- NbV5Au2 (P-4m2): r²SCAN volume 15 Å³ per atom
- Au<sub>5</sub>CuSe<sub>3</sub> (P1): r2SCAN+rVV10 volume 21 Å³ per atom
- ordered In<sub>0.5</sub>GaAl<sub>0.5</sub>O<sub>3</sub> (P2/m): r²SCAN volume 11 Å³ per atom
- Mn<sub>2</sub>BiSmSi<sub>2</sub>O<sub>10</sub> (C2): r²SCAN volume 12 Å³ per atom
- NbCuCO<sub>5</sub> (C2/m), no spin: r2SCAN+rVV10 volume 14 Å³ per atom
- chromium silicon telluride (R-3): r2SCAN+rVV10 volume 28 Å³ per atom
- NiZnCu<sub>2</sub>O<sub>5</sub> (R-3m): r2SCAN+U volume 10 Å³ per atom
- ZnAg<sub>2</sub>SiS<sub>4</sub> (I-4): r2SCANh volume 21 Å³ per atom
- Ga3S4 (P2/c): r2SCAN+rVV10 volume 22 Å³ per atom
- ZrSiSe<sub>4</sub> (I4<sub>1</sub>/acd): r2SCAN+rVV10 volume 24 Å³ per atom
- WHfO<sub>4</sub> (P-1), no spin: r²SCAN volume 12 Å³ per atom
- CdSb2 (Pna21), no spin: r2SCAN+rVV10 volume 35 Å³ per atom
- BaHfSe3 (Pnma): r2SCANh volume 28 Å³ per atom
- ZnIn2As2Te (Pmn21): r²SCAN volume 29 Å³ per atom
- ZnGaAlO4 (P3m1): r²SCAN volume 10 Å³ per atom
- ZnTa<sub>2</sub>Zr (P4/nmm), no spin: r²SCAN volume 18 Å³ per atom